Calculated properties

Formula; Space group; System; Functional; Remark; Result
Ba2Cu3AgO4; C2/m, monoclinic; -; DFT-r2SCAN; -; mean electron mass 0.40 electron masses
V5S8; C2/m, monoclinic; Au-for-vanadium substitution (Au_V) (site 1 of 3), 1 in every 10 substituted; MACE-MPA-0 (machine-learned potential); -; substitution energy 2.77 eV
Cs2Se; Fdd2; (010) surface, 19.2 Å film; HISS; -; ionization potential 3.20 eV
RhAu3Cu4; C2/m, monoclinic; (100) slab, d_slab = 4.0 Å; DFT-r2SCAN; -; work function 5.05 eV
ScNi2Ga; Fm-3m; Ti substituting for Sc, 1 in 8; DFT-r2SCAN; -; density of states within about 0.4 eV of the Fermi level 0.635 states/eV per atom
CaAg2Ga2; P4/nmm, tetragonal; neutral N in an interstitial position (N_i), 30 atoms per supercell; DFT-r2SCAN; -; largest shift of a host atom 0.354 Å
FeIr2Pt; -; (100) film, about 8 Å thick, with Ru for the outermost Fe; DFT-r2SCAN; doubtful; work function 5.31 eV
TaIr5; Cmmm, orthorhombic; neutral antisite Ir on the Ta sublattice (IrTa), 36 atoms per supercell; N12; -; density of states within about 0.4 eV of the Fermi level 0.816 states/eV per atom
Ti3W5; C2/m, monoclinic; neutral W vacancy (VW) (next to 2 Ti and 6 W), in the tungsten-rich limit, using a cell of 24 atoms; DFT-r2SCAN; -; defect formation energy 3.65 eV
IrAl3; P6_3/mmc, hexagonal; Pt-for-Ir substitution (PtIr), dopant: Pt, 5.56%; DFT-r2SCAN; -; density of states within about 0.4 eV of the Fermi level 0.200 states/eV per atom
Y3GaO; Cmcm, orthorhombic; Cd-for-Ga substitution (CdGa), 1 in every 6 substituted; optB88-vdW; -; density of states within about 0.4 eV of the Fermi level 0.746 states/eV per atom
Ti2TaMo3; P4mm, tetragonal; (110) slab, d_slab = 6.7 Å; BEEF-vdW; doubtful: it includes the strain energy of another functional's geometry; surface energy 2.41 J/m²
PdNb2S2Se4; C2/m, monoclinic; -; rVV10; -; calculated band gap 0.00 eV
NbIr; P4/mmm, tetragonal; -; SCAN; -; density of states within about 0.4 eV of the Fermi level 0.796 states/eV per atom
SnGeTe2S2; C2, monoclinic; -; DFT-PBEsol; -; "density 4.637 g/cm³; mean distance to the nearest neighbour 2.393 Å; lattice constant a 8.408 Å; lattice constant b 10.18 Å; lattice constant c 5.746 Å; β of the conventional cell 131.9 °"
CoSb2O6; P-31m, trigonal; neutral antisite Co on the Sb sublattice (CoSb), 27-site supercell, all Δμ = 0 relative to the elemental phases; revTPSS; "not the ground state; doubtful: it includes the strain energy of another functional's geometry"; defect formation energy 2.92 eV
TaNbNi2; Imma, orthorhombic; -; MACE-MPA-0 (machine-learned potential); -; "shear modulus (Hill average) 57.07 GPa; Young's modulus (Hill average) 152.2 GPa; highest zone-centre vibration of the computed cell 159.1 cm⁻¹; energy of mixing from TaNi and NbNi in the P4/nmm structure -5.794 meV/atom; Poisson's ratio (Hill average) 0.333; longitudinal speed of sound in a polycrystal 4.521 km/s"
SrMg5SeS5; P1, triclinic; -; PET-OMAD-S (machine-learned potential); -; "transverse speed of sound in a polycrystal 3.680 km/s; elastic Debye temperature 452.2 K"
CaYPd6; P-6m2, hexagonal; neutral antisite Ca on the Y sublattice (CaY), 48 atoms per supercell; DFT-PBEsol; -; density of states within about 0.4 eV of the Fermi level 0.778 states/eV per atom
LaPd2SbP; P4/nmm, tetragonal; (100) slab, d_slab = 6.7 Å; DFT (LDA); -; work function 4.32 eV
La2PbO5; Pbam; -; MACE-MPA-0 (machine-learned potential); -; energy of formation -2.65 eV per atom
Ba2AgO3; Immm, orthorhombic; N-for-O substitution (NO) (next to 2 Ag), 1 in every 15 substituted; r2SCAN+D3(BJ); -; density of states within about 0.4 eV of the Fermi level 0.150 states/eV per atom
ZnGaSnSb3; Imm2, orthorhombic; (010) slab, d_slab = 8.9 Å; HSE12+SOC; -; calculated smallest direct gap 0.619 eV
Ba2Au3; R-3m, rhombohedral; (10-11) slab, d_slab = 12.2 Å; DFT-r2SCAN; -; work function 1.89 eV
Rh5In6; Immm, orthorhombic; (001) slab, d_slab = 20.3 Å; DFT-PBEsol; -; surface energy 1.22 J/m²
MgAgSe2O6; C2/m; I substituting for Se, 1 in 6; r2SCAN+D3(BJ); -; density of states within about 0.4 eV of the Fermi level 0.216 states/eV per atom
Zr2TaSe6; -; neutral Ta vacancy (VTa) in a sheet, 36-site supercell, all Δμ = 0 relative to the elemental phases; DFT (LDA); doubtful: it includes the strain energy of another functional's geometry; defect formation energy 3.45 eV
MgTi2Nb; P4/mmm; (110) surface, 9.3 Å film; DFT-r2SCAN; -; work function 4.27 eV
Ni2Nb4S8Te3Se; P1, triclinic; -; r2SCAN+D3(BJ); -; volume 20.9 Å³ per atom
Pd2AgSn; Fm-3m, cubic; -; r2SCAN+SOC; -; volume 16.7 Å³ per atom
CaRu2Ga3; Cmcm, orthorhombic; (110) slab, d_slab = 6.0 Å; DFT-HSE06; -; calculated band gap 0.00 eV
La2Au4AgGa3; C222, orthorhombic; In-for-Au substitution (InAu) (site 2 of 3), 1 in every 12 substituted; DFT-r2SCAN; doubtful: the cells may differ in a second way, such as a distortion that only some of them made, so their differences needn't come from the stated change; "lattice constant a 6.323 Å; lattice constant b 6.431 Å; lattice constant c 10.56 Å; mean distance from the doped site to its 4 nearest neighbours 2.757 Å; change in volume per atom 0.654 %"